- α-cristobalite SiO2(101) with 4.9 single silanols per nm², band of the rock of CH3 bonded to C (2 modes per cell) at the reacting site after the step O-H* + Ru(EtCp)(dmpd) → O-Ru(EtCp)* + Hdmpd (dmpd = 2,4-dimethylpentadienyl), 1.6 nm² cell: r²SCAN+rVV10 (remark: not checked against measurements; the product may have lower forms) out-of-plane IR intensity per cell 0.1 km/mol
- otherwise bare Si(001)-2×1, band of the Si-Cl stretch of Cl bonded to Si (mixed with the motion of the slab's own bonds; one mode per cell) at the reacting site before the step Cl* + H* → HCl(g) (at neighbouring atoms of two dimers in one row (Si-Cl and Sn-H)), in-plane cell area of 2.4 nm²: DFT-PBEsol (remark: not checked against measurements) out-of-plane IR intensity per cell 28 km/mol